Computed values

According to r2SCAN+rVV10, Sc3Pd2Cu intermetallic (P4/mmm) has a formation energy per atom of -0.71 eV per atom. According to vdW-DF2, In5PAs2Sb2 (Imm2) (remark: doubtful: it includes the strain energy of another functional's geometry) has a formation energy per atom of -0.10 eV per atom. According to LDA, Hf8Pd intermetallic (I4/mmm) (remark: doubtful: it includes the strain energy of another functional's geometry) has a formation energy per atom of -0.04 eV per atom. At the GGA-PBEsol level, La2Al2SeS3 (Pm) shows a formation energy per atom of -1.47 eV per atom. At the r²SCAN level, francium potassium bromide (FrK4Br5) (Immm) shows a formation energy per atom of -2.05 eV per atom. According to PET-OMat-S (machine-learned potential), platinum tin antimonide (Pt5SnSb) (P4/mmm) has a formation energy per atom of -0.33 eV per atom. At the PET-OMat-S (machine-learned potential) level, mercury hafnium nitride (HgHfN2) (R-3m) shows a formation energy per atom of -0.69 eV per atom. At the PET-MAD-S 1.6 (machine-learned potential) level, La6As2PSb3 (C2/m) shows a formation energy per atom of -1.65 eV per atom. According to TM, Ti5CN4 (P-6m2) (remark: doubtful: it includes the strain energy of another functional's geometry) has a formation energy per atom of -1.24 eV per atom. At the optB88-vdW level, Sr2GaAl intermetallic (R3m) shows a formation energy per atom of -0.37 eV per atom. At the r²SCAN level, magnesium copper tin sulfide (MgCu2SnS4) (P-42m) shows a formation energy per atom of -0.75 eV per atom. According to PET-OMat-S (machine-learned potential), Ta2BeNb3 intermetallic (R-3m) has a formation energy per atom of 0.17 eV per atom. At the r2SCAN+SOC level, hafnium nitride (Hf3N) (R-3c) shows a formation energy per atom of -1.03 eV per atom. At the MS2 level, lead mercury sulfide (PbHgS2) (P3m1) (remark: doubtful: it includes the strain energy of another functional's geometry) shows a formation energy per atom of -0.19 eV per atom. At the r2SCAN+D3(BJ) level, beryllium peroxide (BeO2) (Pa-3) shows a formation energy per atom of -1.54 eV per atom. At the RPA@r2SCAN level, Na2GeTeO6 (R-3) shows a formation energy per atom of -1.61 eV per atom. At the LAK level, Ir2LaB2N (I4/mmm) shows a formation energy per atom of -1.06 eV per atom. At the LDA level, Rb2SCl6 (Fm-3m) shows a formation energy per atom of -1.28 eV per atom. At the PET-OMAD-S (machine-learned potential) level, yttrium silver telluride (YAgTe2) (P3m1) shows a formation energy per atom of -0.88 eV per atom. At the r²SCAN level, lithium indium yttrium selenide (Li2InYSe4) (P2/m) shows a formation energy per atom of -1.46 eV per atom. At the GGA-PBEsol level, InSn intermetallic (P4/mmm) shows a formation energy per atom of 0.01 eV per atom. According to SevenNet-l3i5 (machine-learned potential), CaLaPdZn2 intermetallic (Imm2) has a formation energy per atom of -0.54 eV per atom. According to rSCAN, strontium scandium ruthenium oxide (Sr2ScRuO6) (Fm-3m) (remark: not the ground state) has a formation energy per atom of -2.79 eV per atom. At the PET-OMat-S (machine-learned potential) level, B2CS (I-42d) shows a formation energy per atom of -0.20 eV per atom.